r2SCAN predicts that SrRuIrSi2 (I-4m2) has a per-atom electron population of the occupied Ru(4d) states of 7.7, a DOS-weighted average of E − EF over occupied Ru 4d states of -2.48 eV, a per-atom electron population of the occupied Ir(5d) states of 8.2, a DOS-weighted average of E − EF over occupied Ir 5d states of -3.33 eV, a per-atom electron population of the occupied Si(3p) states of 2.9 and a DOS-weighted average of E − EF over occupied Si 3p states of -3.59 eV.
r2SCAN predicts that monoclinic BaAcBS₄ (P2₁/m, #11) has a per-atom electron population of the occupied S(3p) states of 4.7 and a centre of gravity of the occupied S 3p states with respect to the top of the valence band of -1.96 eV.
r2SCAN gives ScMnCoB2 (I-4m2) a per-atom electron population of the occupied B(2p) states of 2.7 and a DOS-weighted average of E − EF over occupied B 2p states of -3.53 eV.
r²SCAN+U gives tetragonal Pb₂TiVO₆ (I4mm, #107) a per-atom electron population of the occupied Pb(6s) states of 1.8, a centre of gravity of the occupied Pb 6s states with respect to the top of the valence band of -6.13 eV, a per-atom electron population of the occupied Pb(6p) states of 0.9, a centre of gravity of the occupied Pb 6p states with respect to the top of the valence band of -4.10 eV, a per-atom electron population of the occupied Ti(3d) states of 2.0 and a centre of gravity of the occupied Ti 3d states with respect to the top of the valence band of -4.10 eV.
r2SCAN gives Ba3CdGe2O8 (P-3m1) a per-atom electron population of the occupied Ba(5p) states of 5.9, a centre of gravity of the occupied Ba 5p states with respect to the top of the valence band of -10.41 eV, a per-atom electron population of the occupied Cd(4d) states of 10, a centre of gravity of the occupied Cd 4d states with respect to the top of the valence band of -6.14 eV, a per-atom electron population of the occupied Ge(4s) states of 0.5 and a centre of gravity of the occupied Ge 4s states with respect to the top of the valence band of -6.14 eV.
r2SCAN gives triclinic Mo₂TcSe₄ (P1̄, #2) a per-atom electron population of the occupied Mo(4d) states of 5.1, a DOS-weighted average of E − EF over occupied Mo 4d states of -2.73 eV, a per-atom electron population of the occupied Tc(4d) states of 5.9, a DOS-weighted average of E − EF over occupied Tc 4d states of -2.51 eV, a per-atom electron population of the occupied Se(4p) states of 4.3 and a DOS-weighted average of E − EF over occupied Se 4p states of -3.14 eV.
r2SCAN gives YbAgSi (P-62m) a per-atom electron population of the occupied Si(3p) states of 3.1 and a DOS-weighted average of E − EF over occupied Si 3p states of -2.21 eV.
r2SCAN predicts that ZrNiP (P-6m2) has a per-atom electron population of the occupied Zr(4d) states of 3.2, a DOS-weighted average of E − EF over occupied Zr 4d states of -2.74 eV, a per-atom electron population of the occupied Ni(3d) states of 8.8, a DOS-weighted average of E − EF over occupied Ni 3d states of -2.55 eV, a per-atom electron population of the occupied P(3p) states of 3.9 and a DOS-weighted average of E − EF over occupied P 3p states of -4.68 eV.
r2SCAN gives orthorhombic Na₂BiAcF₈ (Pmmm, #47) a per-atom electron population of the occupied Bi(6s) states of 1.9, a centre of gravity of the occupied Bi 6s states with respect to the top of the valence band of -7.09 eV, a per-atom electron population of the occupied Bi(6p) states of 0.9, a centre of gravity of the occupied Bi 6p states with respect to the top of the valence band of -3.84 eV, a per-atom electron population of the occupied Ac(6d) states of 0.8 and a centre of gravity of the occupied Ac 6d states with respect to the top of the valence band of -3.13 eV.
r²SCAN+U gives tetragonal Co₂Sc₂O₇ (I4₁/a, #88) a per-atom electron population of the occupied Co(3d) states of 6.9, a centre of gravity of the occupied Co 3d states with respect to the top of the valence band of -3.36 eV, a per-atom electron population of the occupied Sc(3d) states of 1.1, a centre of gravity of the occupied Sc 3d states with respect to the top of the valence band of -3.03 eV, a per-atom electron population of the occupied O(2p) states of 4.9 and a centre of gravity of the occupied O 2p states with respect to the top of the valence band of -2.81 eV.
r²SCAN+rVV10 predicts that triclinic C₁₂H₁₂CdI₂N₆ (P1̄, #2) has a per-atom electron population of the occupied Cd(4d) states of 10, a centre of gravity of the occupied Cd 4d states with respect to the top of the valence band of -7.67 eV, a per-atom electron population of the occupied C(2p) states of 2.5, a centre of gravity of the occupied C 2p states with respect to the top of the valence band of -5.55 eV, a per-atom electron population of the occupied N(2p) states of 3.3 and a centre of gravity of the occupied N 2p states with respect to the top of the valence band of -4.35 eV.
r²SCAN+U predicts that monoclinic SrZnPuO₅ (C2/c, #15) has a per-atom electron population of the occupied O(2p) states of 4.8 and a centre of gravity of the occupied O 2p states with respect to the top of the valence band of -2.49 eV.
r2SCAN gives rhombohedral BiCd₃GaO₆ (R3m, #160) a per-atom electron population of the occupied Ga(4s) states of 0.6, a centre of gravity of the occupied Ga 4s states with respect to the top of the valence band of -6.22 eV, a per-atom electron population of the occupied Ga(4p) states of 0.8, a centre of gravity of the occupied Ga 4p states with respect to the top of the valence band of -4.16 eV, a per-atom electron population of the occupied O(2p) states of 5.2 and a centre of gravity of the occupied O 2p states with respect to the top of the valence band of -3.02 eV.
r2SCAN predicts that tetragonal ScRhCu₂ (I4/mmm, #139) has a per-atom electron population of the occupied Sc(3d) states of 2.0, a DOS-weighted average of E − EF over occupied Sc 3d states of -2.49 eV, a per-atom electron population of the occupied Rh(4d) states of 8.6, a DOS-weighted average of E − EF over occupied Rh 4d states of -2.33 eV, a per-atom electron population of the occupied Cu(3d) states of 9.7 and a DOS-weighted average of E − EF over occupied Cu 3d states of -2.79 eV.
r2SCAN gives orthorhombic Ca₂AuIn₃ (Pmm2, #25) a per-atom electron population of the occupied Au(5d) states of 9.7, a DOS-weighted average of E − EF over occupied Au 5d states of -4.68 eV, a per-atom electron population of the occupied In(5s) states of 1.3, a DOS-weighted average of E − EF over occupied In 5s states of -5.83 eV, a per-atom electron population of the occupied In(5p) states of 2.6 and a DOS-weighted average of E − EF over occupied In 5p states of -2.45 eV.
r2SCAN predicts that orthorhombic CoNiGa₃ (Imma, #74) has a per-atom electron population of the occupied Co(3d) states of 8.0, a DOS-weighted average of E − EF over occupied Co 3d states of -1.82 eV, a per-atom electron population of the occupied Ni(3d) states of 8.9, a DOS-weighted average of E − EF over occupied Ni 3d states of -2.30 eV, a per-atom electron population of the occupied Ga(4s) states of 1.1 and a DOS-weighted average of E − EF over occupied Ga 4s states of -7.16 eV.
r2SCAN predicts that orthorhombic CuAlHfS₄ (Imma, #74) has a per-atom electron population of the occupied Cu(3d) states of 9.7, a centre of gravity of the occupied Cu 3d states with respect to the top of the valence band of -1.60 eV, a per-atom electron population of the occupied Al(3p) states of 1.7, a per-atom electron population of the occupied Hf(5d) states of 2.5, a per-atom electron population of the occupied S(3p) states of 4.7 and a centre of gravity of the occupied S 3p states with respect to the top of the valence band of -3.57 eV.
r2SCAN gives tetragonal VCrIr₂ (P4/mmm, #123) a per-atom electron population of the occupied V(3d) states of 3.8, a DOS-weighted average of E − EF over occupied V 3d states of -2.43 eV, a per-atom electron population of the occupied Cr(3d) states of 5.0, a DOS-weighted average of E − EF over occupied Cr 3d states of -2.33 eV, a per-atom electron population of the occupied Ir(5d) states of 7.9 and a DOS-weighted average of E − EF over occupied Ir 5d states of -3.58 eV.
r2SCAN gives hexagonal PaOsSn (P6̄2m, #189) a per-atom electron population of the occupied Sn(5s) states of 1.2, a DOS-weighted average of E − EF over occupied Sn 5s states of -8.33 eV, a per-atom electron population of the occupied Sn(5p) states of 2.5 and a DOS-weighted average of E − EF over occupied Sn 5p states of -3.57 eV.
r2SCAN predicts that orthorhombic NiPt₆Ge (Fmmm, #69) has a per-atom electron population of the occupied Ge(4p) states of 2.8 and a DOS-weighted average of E − EF over occupied Ge 4p states of -5.37 eV.
r2SCAN gives Bi2V3S6 (P63/mcm) a per-atom electron population of the occupied Bi(6s) states of 1.9, a DOS-weighted average of E − EF over occupied Bi 6s states of -10.94 eV, a per-atom electron population of the occupied Bi(6p) states of 2.7, a DOS-weighted average of E − EF over occupied Bi 6p states of -2.97 eV, a per-atom electron population of the occupied V(3d) states of 3.9 and a DOS-weighted average of E − EF over occupied V 3d states of -2.48 eV.
r2SCAN predicts that rhombohedral Zr₂PTe (R3m, #160) has a per-atom electron population of the occupied Te(5p) states of 4.4 and a DOS-weighted average of E − EF over occupied Te 5p states of -4.40 eV.
r2SCAN gives orthorhombic Ba₇Pd₂Ag₂ (Imm2, #44) a per-atom electron population of the occupied Ba(5p) states of 6.0, a DOS-weighted average of E − EF over occupied Ba 5p states of -14.48 eV, a per-atom electron population of the occupied Pd(4d) states of 9.7, a DOS-weighted average of E − EF over occupied Pd 4d states of -2.67 eV, a per-atom electron population of the occupied Ag(4d) states of 9.9 and a DOS-weighted average of E − EF over occupied Ag 4d states of -4.97 eV.
r²SCAN+rVV10 gives monoclinic C₈H₁₇NO₂ (P2₁, #4) a per-atom electron population of the occupied C(2p) states of 2.9, a centre of gravity of the occupied C 2p states with respect to the top of the valence band of -4.48 eV, a per-atom electron population of the occupied H(1s) states of 0.7, a centre of gravity of the occupied H 1s states with respect to the top of the valence band of -4.79 eV, a per-atom electron population of the occupied O(2p) states of 4.7 and a centre of gravity of the occupied O 2p states with respect to the top of the valence band of -2.39 eV.